Calculated properties

[HSE06 on r2SCAN geometries] non-crystalline In–Ga–Zn oxide with [In]:[Ga]:[Zn] = 3:2:1, O atom (bonded to 2 In, 1 Ga and 1 Zn; to 1 In, 1 Ga and 1 Zn without the defect; 3.35 Å from the defect) at an O vacancy holding one H (charge -1; as H on metal; the missing O was bonded to 2 In, 1 Ga and 1 Zn; nearest metals Ga at 2.1 Å, In at 2.1 Å, Zn at 2.4 Å, In at 2.5 Å and In at 3.6 Å) (remark: such values missed their lab check; a learned potential made the glass; metals trap two of the electrons, and in HSE06 such forms are almost never as stable as charge +1; includes a lasting rearrangement of the glass): quadrupole coupling C_Q of ¹⁷O = 3.50 MHz
[r2SCAN on r2SCAN+rVV10 geometries] BPSG oxide with atomic ratios B/Si = 3/14 and P/Si = 2/14 (simulation cell Si28B6P4O75), reaction B-O + H2 → B-H + H-O of one molecule with one B-O bond, lowest value found among bonds of this type (remark: the same calculation in r2SCAN+rVV10 missed its lab check on reaction energies; the glass is a bond-switching model): reaction energy (from the free gas and the empty glass, negative if favourable) = 0.48 eV
[LAK on r2SCAN geometries] non-crystalline In–Ga–Zn oxide with [In]:[Ga]:[Zn] = 5:1:3, Zn atom (bonded to 4 O at 1.95 to 2.00 Å), quenched, defect-free, sample ID 1 (remark: such values missed their lab check; a learned potential made the glass): quadrupole coupling C_Q of ⁶⁷Zn = 16.7 MHz
[r2SCAN+rVV10] ZrO2(-111) (monoclinic, clean surface), surface Zr atom (bonded to 6 O, and to N of the adsorbate; 0.8 Å below the adsorbate-free surface's top heavy atom) beside the adsorbed product of the step SiMe3(NMe2) → SiMe3* + NMe2*, adsorbate coverage of 0.75 per nm² (remark: the product may have lower forms): shortest bond length Zr-O = 2.10 Å, longest bond length Zr-O = 2.23 Å, bond length Zr-N (to the adsorbate) = 2.57 Å